Simulation summary

Within PET-OMat-S (machine-learned potential), CoNbAl6 (C2/m) is found to have a formation enthalpy of -0.27 eV/atom.
Within DFT (LDA), AlYLu2O6 (R32, #155) (remark: doubtful: it includes the strain energy of another functional's geometry) is found to have a formation enthalpy of -3.48 eV/atom.
Ni4AuCuSn2 (Amm2, #38) was studied in DFT (LDA) (remark: doubtful: it relaxed to a cell whose proportions differ from the given one's by over 8%), where its formation enthalpy equals -0.09 eV/atom.
Within DFT-PBEsol, Mg2Zn3S4Se (R3m, #160) is found to have a formation enthalpy of -0.99 eV/atom.
SrSnTi2O6 (Amm2, #38) was studied in SCAN (remark: doubtful: it includes the strain energy of another functional's geometry), where its formation enthalpy equals -3.02 eV/atom.
Within DFT-PBE, ScGaAl2N4 (Cm, #8) is found to have a formation enthalpy of -1.16 eV/atom.
Within PBEsol+D3, Ga2NAs (P3m1, #156) (remark: doubtful: it includes the strain energy of another functional's geometry) is found to have a formation enthalpy of -0.12 eV/atom.
BaAl2Te4 (I422, #97) was studied in PET-OMat-S (machine-learned potential), where its formation enthalpy equals -0.90 eV/atom.